First-principles data

At the transition-state theory on ωB97M-V//r²SCAN+rVV10 level, tricarbonyl(trimethylenemethane)ruthenium adsorbed on a full inhibitor layer of (dimethylamino)trimethylsilane (bound by SiMe3(NMe2) + H* → SiC3H9* + C2H7N; 2.5 per nm²) on (101)-oriented α-cristobalite SiO<sub>2</sub> with single ≡Si–OH groups at a surface concentration of 4.9 nm⁻² (1.63 nm² cell, gas at 10 Pa) (remark: not checked against measurements; with estimated vibrations) shows a common logarithm of the fraction of sites occupied by the intact molecule at equilibrium at 250 °C, disregarding reactions of -9.5. At the transition-state theory on HSE06-D3(BJ)//r²SCAN+rVV10 level, tetrakis(dimethylamido)hafnium adsorbed on a full inhibitor layer of (3-aminopropyl)triethoxysilane (bound by APTES → SiC9H22NO3* + H*; 1.7 per nm²) on amorphous Si3N4 with 4.3 NH2 and 4.3 NH per nm² (1.16 nm² cell, gas at 10 Pa) (remark: not checked against measurements; one patch of a glass that a learned potential made; the reference layer relaxed to a lower form; the slab has a lower form; with estimated vibrations) shows a common logarithm of the fraction of sites occupied by the intact molecule at equilibrium at 250 °C, disregarding reactions of -13.0. At the transition-state theory on rev-vdW-DF2//r²SCAN+rVV10 level, MoCl5 adsorbed on a full inhibitor layer of butanethiol (bound by BuSH → C4H9S* + ½ H2; 5.6 per nm²), less one molecule per cell, on Cu(110) (clean surface) (1.08 nm² cell, gas at 10 Pa) (remark: not checked against measurements; it binds more strongly between the inhibitors; the adsorbed precursor is ionized, so this holds only at about one per cell; with estimated vibrations) shows a common logarithm of the fraction of sites occupied by the intact molecule at equilibrium at 400 °C, disregarding reactions of -4.8. At the transition-state theory on rev-vdW-DF2//r²SCAN+rVV10 level, H2 adsorbed on a full inhibitor layer of (diethylamino)trimethylsilane (bound by SiMe3(NEt2) → C4H10N* + SiC3H9*; 1.3 per nm²) on Mo(110) (clean surface) (1.54 nm² cell, gas at 10 Pa) (remark: r2SCAN+rVV10 missed its lab check on layers' densities and losses) shows a common logarithm of the fraction of sites occupied by the intact molecule at equilibrium at 250 °C, disregarding reactions of -9.5. At the transition-state theory on rev-vdW-DF2//r²SCAN+rVV10 level, HfCl4 adsorbed on GaN(0001), with OH on three in four of the top Ga atoms and H2O on the rest (1.05 nm² cell, gas at 10 Pa) (remark: not checked against measurements; includes a surface proton's move; the polar slab has an unscreened field; the slab has a lower form) shows a common logarithm of the fraction of sites occupied by the intact molecule at equilibrium at 250 °C, disregarding reactions of -0.1. According to transition-state theory on optB88-vdW//r²SCAN+rVV10, diethylzinc adsorbed on a full inhibitor layer of butanethiol (bound by BuSH → C4H9S* + ½ H2; 5.6 per nm²) on clean TiN(100) (1.78 nm² cell, gas at 10 Pa) (remark: not checked against measurements; its electronic state is in doubt; the reference layer relaxed to a lower form; with estimated vibrations) has a common logarithm of the fraction of sites occupied by the intact molecule at equilibrium at 250 °C, disregarding reactions of -9.1. At the transition-state theory on r²SCAN+rVV10 level, MoO2Cl2 adsorbed on a full inhibitor layer of butanal (bound by butanal → C4H7O* + ½ H2; 3.8 per nm²) on bare Ru(0001) (1.57 nm² cell, gas at 10 Pa) (remark: not checked against measurements; with estimated vibrations) shows a common logarithm of the fraction of sites occupied by the intact molecule at equilibrium at 400 °C, disregarding reactions of -2.8. At the transition-state theory on rev-vdW-DF2//r²SCAN+rVV10 level, tricarbonyl(trimethylenemethane)ruthenium adsorbed on bare WC(0001), ending in W (0.88 nm² cell, gas at 10 Pa) (remark: not checked against measurements; the adsorbed molecule has a nearly broken bond) shows a common logarithm of the fraction of sites occupied by the intact molecule at equilibrium at 250 °C, disregarding reactions of 0.0.